Calculated properties

bare Ru(0001), surface Ru atom (bonded to 9 Ru, and to 2 C of the adsorbate; 0.1 Å above the adsorbate-free surface's top heavy atom) beside intact adsorbed Pt(MeCp)Me3, coverage 0.99 per nm²; PBEsol ΔSCF on r2SCAN+rVV10 geometries (remark: its lab check passed, but had no case like this; partly dissociated, with a bond stretched by over 18%; at best metastable, as a reacted form is lower); EB(Ru 3d5/2) (EF = 0, calibrated to one experimental line) 279.78 eV; Ru 3d5/2 BE shift from the substrate signal -0.21 eV
bare Co(0001), Ru atom (bonded to 6 C, and to 4 Co of the surface) of intact adsorbed RuCp2, coverage 1.19 per nm²; PBEsol ΔSCF on r2SCAN+rVV10 geometries (remark: its lab check passed, but had no case like this; partly dissociated, with a bond stretched by over 18%; its calibration, in a metal, may not carry over; at best metastable, as a reacted form is lower; about the mean of a spin-split line; less sure for a transition metal in a compound); EB(Ru 3d5/2) (EF = 0, calibrated to one experimental line) 279.66 eV
clean Si0.5Ge0.5(100)-p(2×2) with buckled dimers, Ru atom (in O3Ru; bonded to 3 O, and to Si and 2 Ge of the surface) of reacted RuO4 (split into ORu (on Ge and Si), 2 × O (on Ge and Si) and O (on Si)), coverage 0.82 × 10¹⁴ cm⁻²; HSE06 ΔSCF on r2SCAN+rVV10 geometries (remark: its lab check passed, but had no case like this; one random arrangement of the alloy; its calibration, in a metal, may not carry over; other products may be lower; less sure for a transition metal in a compound); Ru 3d5/2 core-level binding energy (CLBE, from the surface's pre-adsorption vacuum level, aligned to one measured peak) 284.45 eV
β-Si3N4(0001) with 6.0 NH2 and 6.0 NH per nm², Ru atom (in a molecule with no bond to the surface; bonded to 10 C) of intact adsorbed (2,4-dimethylpentadienyl)(ethylcyclopentadienyl)ruthenium, coverage 0.67 per nm²; r2SCAN ΔSCF on r2SCAN+rVV10 geometries (remark: its lab check passed, but had no case like this; its calibration, in a metal, may not carry over; less sure for a transition metal in a compound); Ru 3d5/2 core-level binding energy (CLBE, from the surface's pre-adsorption vacuum level, aligned to one measured peak) 285.02 eV